First-principles data

Calculations on a (110)-oriented surface of InRu$_{3}$Nb$_{2}$ (space group #123) (9.0 Å thick) with HISS (remark: doubtful: it includes the strain energy of another functional's geometry) yield a γ$_{surf}$ of 1.97 J m⁻².
Calculations on a (001)-oriented surface of V$_{2}$Nb$_{2}$C$_{3}$ (space group #12) (14.9 Å thick) with HSE03 (remark: doubtful: it includes the strain energy of another functional's geometry) yield a γ$_{surf}$ of 2.40 J m⁻².